First-principles data

Compound	Symmetry	System	Functional	Remark	Ionization energy [eV]
SnKF3	R-3	(10-11) face, 16.0 Å film	DFT-r2SCAN	-	5.11
KTe	P63/mmc	(11-20) face, 5.6 Å film	HSE12	-	3.95
SrAg2Te2	P-3m1	(11-20) surface, 13.9 Å film	TASK	-	4.38
PdCs2H2	Pnnm	(001) face, 8.1 Å film	HISS+SOC	-	3.35
In2GaP2As	I-4m2	(100) surface, 4.1 Å film	DFT-r2SCAN	-	5.28
MnKO4	Pnma	(001) face, 11.1 Å film	vdW-DF3-opt1	-	7.71
InGaAsSb	P3m1	(11-20) surface, 4.3 Å film	optB88-vdW	-	5.23
BiAg2SbSe4	Imma	(110) face, 11.4 Å film	HSE12s	-	4.95
InGaSb2	I-42d	(110) surface, 11.2 Å film	DFT-r2SCAN	-	4.72
Ca3SeC3	P-6m2	(11-20) face, 8.1 Å film	DFT-HSE06	-	3.48
α-GaBr2	-	(001) face, 10.0 Å film	SOGGA	-	6.57
MoCuO4-III	-	(001) face, 11.6 Å film	DFT-HSE06	not the ground state	8.09